Computed values

HSE06 run on alpha-Ta5Si3, r2SCAN-relaxed structure finished: ballistic conductance per area (across the (001) plane) = 0.441 ×10¹⁵ S/m², ballistic conductance per area (across the (100) plane) = 0.424 ×10¹⁵ S/m², ballistic conductance per area (across the (110) plane) = 0.432 ×10¹⁵ S/m², ballistic conductance per area (across the (101) plane) = 0.431 ×10¹⁵ S/m², ballistic conductance per area (across the (111) plane) = 0.435 ×10¹⁵ S/m²
PBEsol run on MgRh6As4 (P-6m2), r2SCAN-relaxed structure finished: ballistic conductance per area (across the (0001) plane) = 0.356 ×10¹⁵ S/m², ballistic conductance per area (across the (10-10) plane) = 0.356 ×10¹⁵ S/m², ballistic conductance per area (across the (11-20) plane) = 0.361 ×10¹⁵ S/m², ballistic conductance per area (across the (10-11) plane) = 0.366 ×10¹⁵ S/m²
HSE06 run on Rh2Si (Pnma), r2SCAN-relaxed structure, b < a < c finished: ballistic conductance per area (across the (111) plane) = 0.456 ×10¹⁵ S/m²
HSE06 run on ThCr2Si2-type LaPd2As2, r2SCAN-relaxed structure finished: ballistic conductance per area (across the (001) plane) = 0.418 ×10¹⁵ S/m², ballistic conductance per area (across the (100) plane) = 0.348 ×10¹⁵ S/m², ballistic conductance per area (across the (110) plane) = 0.357 ×10¹⁵ S/m², ballistic conductance per area (across the (101) plane) = 0.367 ×10¹⁵ S/m², ballistic conductance per area (across the (111) plane) = 0.368 ×10¹⁵ S/m²
r2SCAN run on NbPSe (Immm), r2SCAN-optimized geometry with lattice parameters a < b < c finished: ballistic conductance per area (across the (001) plane) = 0.216 ×10¹⁵ S/m², ballistic conductance per area (across the (100) plane) = 0.324 ×10¹⁵ S/m², ballistic conductance per area (across the (010) plane) = 0.333 ×10¹⁵ S/m², ballistic conductance per area (across the (110) plane) = 0.351 ×10¹⁵ S/m², ballistic conductance per area (across the (101) plane) = 0.318 ×10¹⁵ S/m², ballistic conductance per area (across the (011) plane) = 0.327 ×10¹⁵ S/m²
LAK run on BaAg (Pnma), r2SCAN-relaxed structure, b < c < a finished: ballistic conductance per area (across the (001) plane) = 0.231 ×10¹⁵ S/m², ballistic conductance per area (across the (100) plane) = 0.209 ×10¹⁵ S/m², ballistic conductance per area (across the (010) plane) = 0.265 ×10¹⁵ S/m², ballistic conductance per area (across the (110) plane) = 0.258 ×10¹⁵ S/m², ballistic conductance per area (across the (101) plane) = 0.230 ×10¹⁵ S/m², ballistic conductance per area (across the (011) plane) = 0.258 ×10¹⁵ S/m²
PBEsol run on Re2C (P63/mmc) (remark: not checked against measurements) finished: ballistic conductance per area (across the (0001) plane) = 0.922 ×10¹⁵ S/m², ballistic conductance per area (across the (10-10) plane) = 0.514 ×10¹⁵ S/m², ballistic conductance per area (across the (11-20) plane) = 0.511 ×10¹⁵ S/m², ballistic conductance per area (across the (10-11) plane) = 0.576 ×10¹⁵ S/m², ballistic conductance per area (mean over all planes) = 0.696 ×10¹⁵ S/m²
r2SCAN + spin-orbit coupling run on YPdGa2 (Cmcm), r2SCAN structure, axes a < c < b finished: ballistic conductance per area (across the (111) plane) = 0.493 ×10¹⁵ S/m²
LAK run on BaPdGe3 (I4mm), r2SCAN-relaxed structure finished: ballistic conductance per area (across the (001) plane) = 0.364 ×10¹⁵ S/m², ballistic conductance per area (across the (100) plane) = 0.502 ×10¹⁵ S/m², ballistic conductance per area (across the (110) plane) = 0.499 ×10¹⁵ S/m², ballistic conductance per area (across the (101) plane) = 0.490 ×10¹⁵ S/m², ballistic conductance per area (across the (111) plane) = 0.492 ×10¹⁵ S/m²
r2SCAN run on Ti2AlC MAX phase, r2SCAN-relaxed structure finished: ballistic conductance per area (across the (0001) plane) = 0.182 ×10¹⁵ S/m², ballistic conductance per area (across the (10-10) plane) = 0.542 ×10¹⁵ S/m², ballistic conductance per area (across the (11-20) plane) = 0.520 ×10¹⁵ S/m², ballistic conductance per area (across the (10-11) plane) = 0.538 ×10¹⁵ S/m²
PBEsol run on Pd2Al (Pnma), r2SCAN-relaxed structure, b < a < c finished: ballistic conductance per area (across the (111) plane) = 0.583 ×10¹⁵ S/m²
HSE06 run on NiAs-type RhTe (remark: not checked against measurements) finished: ballistic conductance per area (across the (0001) plane) = 0.893 ×10¹⁵ S/m², ballistic conductance per area (across the (10-10) plane) = 0.560 ×10¹⁵ S/m², ballistic conductance per area (across the (11-20) plane) = 0.577 ×10¹⁵ S/m², ballistic conductance per area (across the (10-11) plane) = 0.646 ×10¹⁵ S/m², ballistic conductance per area (mean over all planes) = 0.666 ×10¹⁵ S/m²
TASK run on CuS2 (Pnnm) (remark: not checked against measurements) finished: ballistic conductance per area (across the (001) plane) = 0.579 ×10¹⁵ S/m², ballistic conductance per area (across the (100) plane) = 0.715 ×10¹⁵ S/m², ballistic conductance per area (across the (010) plane) = 0.492 ×10¹⁵ S/m², ballistic conductance per area (across the (110) plane) = 0.664 ×10¹⁵ S/m², ballistic conductance per area (across the (101) plane) = 0.612 ×10¹⁵ S/m², ballistic conductance per area (across the (011) plane) = 0.579 ×10¹⁵ S/m²
r2SCAN run on Nb7B6C3 (Cmmm), r2SCAN structure, axes a < c < b finished: ballistic conductance per area (across the (111) plane) = 0.342 ×10¹⁵ S/m²
HSE06 run on LuNiGa4 (Cmcm), r2SCAN cell and atomic positions, with b > c > a finished: ballistic conductance per area (across the (001) plane) = 0.479 ×10¹⁵ S/m², ballistic conductance per area (across the (100) plane) = 0.571 ×10¹⁵ S/m², ballistic conductance per area (across the (010) plane) = 0.344 ×10¹⁵ S/m², ballistic conductance per area (across the (110) plane) = 0.558 ×10¹⁵ S/m², ballistic conductance per area (across the (101) plane) = 0.546 ×10¹⁵ S/m², ballistic conductance per area (across the (011) plane) = 0.457 ×10¹⁵ S/m²
LAK run on HfV2H4 (I41/a), r2SCAN-relaxed structure finished: ballistic conductance per area (across the (001) plane) = 0.426 ×10¹⁵ S/m², ballistic conductance per area (across the (100) plane) = 0.552 ×10¹⁵ S/m², ballistic conductance per area (across the (110) plane) = 0.542 ×10¹⁵ S/m², ballistic conductance per area (across the (101) plane) = 0.543 ×10¹⁵ S/m², ballistic conductance per area (across the (111) plane) = 0.547 ×10¹⁵ S/m²